r2SCAN run on Pr4OsTl (F-43m) (remark: 4f moments left out) finished: net magnetic moment μ = 0.00 μ_B/atom
r2SCAN run on AgGa3 (Pm-3m) finished: net magnetic moment μ = 0.00 μ_B/atom
r²SCAN+rVV10 run on BaBi2O4 (P-1) finished: net magnetic moment μ = 0.00 μ_B/atom
HSE06 run on Bi3 La1 Te6 (#12) finished: net magnetic moment μ = 0.00 μ_B/atom
r²SCAN+rVV10 run on Bi1 Sb1 Sr4 Te1 (#24) finished: net magnetic moment μ = 0.00 μ_B/atom
PBEsol run on Hf18 Li5 Mg1 N24 (#164) finished: net magnetic moment μ = 0.00 μ_B/atom
PBEsol run on In1 Pt6 Sn1 (#123) finished: net magnetic moment μ = 0.00 μ_B/atom
rev-vdW-DF2 run on Ge2SeS (Pmc21) finished: net magnetic moment μ = 0.00 μ_B/atom
r2SCAN run on Ag1 Li1 S4 Sc2 (#74) finished: net magnetic moment μ = 0.00 μ_B/atom
r²SCAN+rVV10 run on Ba1 Cu2 Sn1 Te4 (#152) finished: net magnetic moment μ = 0.00 μ_B/atom
HSE06 run on B21 N5 O24 (#149) finished: net magnetic moment μ = 0.00 μ_B/atom
r²SCAN+rVV10 run on Sc2OsC2 (Pnma) finished: net magnetic moment μ = 0.00 μ_B/atom
r²SCAN+rVV10 run on Ag1 Ba2 Bi1 (#63) finished: net magnetic moment μ = 0.00 μ_B/atom
r2SCAN run on Be1 Mo1 Si2 Tc4 (#140) finished: net magnetic moment μ = 0.00 μ_B/atom
HSE06 run on K3Zn7TlSn6Sb10 (R3c) finished: net magnetic moment μ = 0.00 μ_B/atom
r2SCAN run on Be1 Os1 Pt7 Si3 (#160) finished: net magnetic moment μ = 0.00 μ_B/atom